Simulation summary

## bare Ru(0001), reaction Ru(tmm)(CO)3 → Ru(tmm)(CO)2* + CO* (Ru(tmm)(CO)3 = tricarbonyl(trimethylenemethane)ruthenium) at a full inhibitor layer of ethanol (bound by EtOH → C2H5O* + ½ H2; 5.7 per nm²), 1.57 nm² cell
r2SCAN+rVV10 results
remark: the inhibitors move aside, over an unknown barrier
Bader charge of the reacting C atom at the transition state: 0.46 e